Simulation summary

At the r2SCAN with a full core hole level, an O atom (neighbours Zn at 2.04 Å (which has 4 O), In at 2.18 Å (5 O), In at 2.20 Å (5 O), In at 2.25 Å (6 O)) in amorphous mixed oxide of indium, gallium and zinc in the atomic proportions 2:1:1 (quenched structure 3, no defects, broadening of 1 eV, energy axis shifted so the ZnO peak matches experiment) (remark: such values missed their lab check; a learned potential made the glass) shows an onset energy of the oxygen K-edge NEXAFS spectrum at the 0.25 Mb level of 531.60 eV, a centroid energy of the O K-edge absorption spectrum between 528 and 548 eV of 538.16 eV, a position of the 1st of 2 absorption peaks at the O K edge of 533.9 eV and an absorption peak position E_peak at the O K edge (peak 2 of 2) of 537.2 eV.
According to r2SCAN with half a core hole, an O atom (neighbours Ga at 1.83 Å (which has 4 O), Ga at 1.83 Å (5 O), Zn at 1.89 Å (4 O)) in amorphous mixed oxide of indium, gallium and zinc in the atomic proportions 1:3:2 (quenched structure 4, no defects, broadening of 1 eV, energy axis shifted so the ZnO peak matches experiment) (remark: such values missed their lab check; a learned potential made the glass) has an onset energy of the oxygen K-edge NEXAFS spectrum at the 0.25 Mb level of 533.43 eV, a centroid energy of the O K-edge absorption spectrum between 528 and 548 eV of 539.29 eV, a position of the 1st of 2 absorption peaks at the O K edge of 536.1 eV and an absorption peak position E_peak at the O K edge (peak 2 of 2) of 539.2 eV.
At the r2SCAN with a full core hole level, an O atom (neighbours In at 2.10 Å (which has 5 O), In at 2.16 Å (4 O), In at 2.26 Å (6 O), In at 2.45 Å (6 O); 2.27 Å from the defect) at an O vacancy (charge +2; the missing O was bonded to 3 In; nearest metals In at 2.1 Å, In at 2.2 Å, In at 2.3 Å, In at 3.2 Å and In at 3.3 Å) in amorphous In-Ga-Zn oxide (In:Ga:Zn = 3:1:1) (1 eV broadening, energy scale calibrated to ZnO's measured peak) (remark: such values missed their lab check; a learned potential made the glass) shows an onset energy of the oxygen K-edge NEXAFS spectrum at the 0.25 Mb level of 530.88 eV, a centroid energy of the O K-edge absorption spectrum between 528 and 548 eV of 538.24 eV, a position of the 1st of 2 absorption peaks at the O K edge of 532.5 eV and an absorption peak position E_peak at the O K edge (peak 2 of 2) of 538.5 eV.
According to LAK with a full core hole on r2SCAN geometries, an O atom (of a hydroxyl; neighbours Ga at 1.95 Å (which has 4 O), Ga at 2.17 Å (5 O), Zn at 2.20 Å (5 O); H at 0.976 Å; 0.98 Å from the defect) at interstitial H (charge +1; as a hydroxyl; nearest metals Ga at 2.4 Å, Ga at 2.6 Å, Zn at 2.6 Å, Zn at 2.9 Å and Ga at 3.0 Å) in low-density a-InGaZnO₄ model with ρ = 5.53 g·cm⁻³ (1 eV smearing, energy calibration from the experimental ZnO peak position) (remark: such values missed their lab check; a learned potential made the glass) has an onset energy of the oxygen K-edge NEXAFS spectrum at the 0.25 Mb level of 533.96 eV, a centroid energy of the O K-edge absorption spectrum between 528 and 548 eV of 539.22 eV, a position of the 1st of 2 absorption peaks at the O K edge of 536.1 eV and an absorption peak position E_peak at the O K edge (peak 2 of 2) of 539.9 eV.